First-principles data

the reaction MoO2Cl2(g) + 2/9 (CH3)3CNH2(g) → Mo(s) + 8/9 CO2(g) + 1/9 N2(g) + 2 HCl(g) + 2/9 H2O(g) / RPBE//rev-vdW-DF2 (remark: this method missed its lab check, putting depositions too far uphill) / electronic reaction energy 1.98 eV / reaction free energy with each gas at 1 bar (200 °C) 0.58 eV / reaction free energy with each gas at 1 bar (300 °C) 0.33 eV / reaction free energy with each gas at 1 bar (400 °C) 0.08 eV